Computed values

Compound	Symmetry	Method	Remark	Result
Na2LiOCl	P4/mmm	LDA	doubtful	hole mass (harmonic mean over directions) 2.612 m_e
InBr2I	C2/m	r²SCAN	doubtful	hole mass (harmonic mean over directions) 0.679 m_e
cesium rubidium tantalum selenide CsRb2TaSe4	I-42m	optB88-vdW	-	hole mass (harmonic mean over directions) 1.220 m_e
Al2SiGeTe6	Cm	TASK	-	hole mass (harmonic mean over directions) 0.356 m_e
KBeAs	P-6m2	vdW-DF2	-	hole mass (harmonic mean over directions) 0.395 m_e; shear modulus (Hill average) 28.40 GPa; Young's modulus (Hill average) 68.12 GPa; elastic constant C11 111.1 GPa; elastic constant C12 22.88 GPa
Sc3BiSe4Cl4	Cm	HSE06+D3(BJ)	-	hole mass (harmonic mean over directions) 1.990 m_e; energy of mixing from BiSeCl and ScSeCl in the P63mc structure -1.682 meV/atom
magnesium cadmium zinc telluride MgCdZn2Te4	P-42m	r2SCAN+D4	-	hole mass (harmonic mean over directions) 0.300 m_e
cesium copper iodide CsCuI2	P4/nmm	r²SCAN	-	hole mass (harmonic mean over directions) 0.767 m_e
Ba4CaO5	I4/m	HSE06	-	hole mass (harmonic mean over directions) 0.916 m_e; shear modulus (Hill average) 40.03 GPa; Young's modulus (Hill average) 102.3 GPa; elastic constant C11 131.4 GPa; elastic constant C12 51.91 GPa; elastic constant C13 49.60 GPa
CdZnAl4O8	F-43m	TASK	-	hole mass (harmonic mean over directions) 1.007 m_e
K2AsOF5	I4mm	MS-PBEl	doubtful	hole mass (harmonic mean over directions) 5.025 m_e
Ba4H4At3Br	I4mm	optB86b-vdW	-	hole mass (harmonic mean over directions) 0.637 m_e